First-principles data

CaHgBr2 (space group R-3m) was studied in DFT (r2SCAN), where its lowest optical phonon at the zone centre (negative if imaginary) equals 15.82 cm⁻¹.
Within DFT-PBEsol, ScTi4Ir5 (space group P4/mmm) is found to have a lowest optical phonon at the zone centre (negative if imaginary) of 43.04 cm⁻¹.
Ga5PAs3Sb (space group Cm) was studied in PET-OMAD-S+D3(BJ) (machine-learned potential), where its lowest optical phonon at the zone centre (negative if imaginary) equals 53.76 cm⁻¹.
Sc2HfIr2 (space group P-3m1) was studied in DFT-PBEsol, where its lowest optical phonon at the zone centre (negative if imaginary) equals 122.2 cm⁻¹.
LaIn6 (space group P4/nbm) was studied in MACE-MPA-0 (machine-learned potential), where its lowest optical phonon at the zone centre (negative if imaginary) equals 17.23 cm⁻¹.
Fe2PdNi6 (space group C2/m) was studied in EAM (force field), where its lowest optical phonon at the zone centre (negative if imaginary) equals 97.56 cm⁻¹.
Within PET-OMat-S (machine-learned potential), Ca6AuSb2 (space group P-62m) is found to have a lowest optical phonon at the zone centre (negative if imaginary) of 61.26 cm⁻¹.
Within DFT-PBEsol, V2Mo5 (space group C2/m) is found to have a lowest optical phonon at the zone centre (negative if imaginary) of 141.9 cm⁻¹.
Within DFT-PBEsol, Sc2ZrO (space group Cmmm) is found to have a lowest optical phonon at the zone centre (negative if imaginary) of 162.3 cm⁻¹.
Cs2TlAs (space group P2_1/m) was studied in PET-OMat-S (machine-learned potential), where its lowest optical phonon at the zone centre (negative if imaginary) equals 28.84 cm⁻¹.
Ga2Al2BAs5 (space group R3m) was studied in DFT-PBEsol, where its lowest optical phonon at the zone centre (negative if imaginary) equals 43.78 cm⁻¹.
Within PET-OMat-S+D3(BJ) (machine-learned potential), Na2BaSiSe4 (space group I-42m) is found to have a lowest optical phonon at the zone centre (negative if imaginary) of 58.05 cm⁻¹.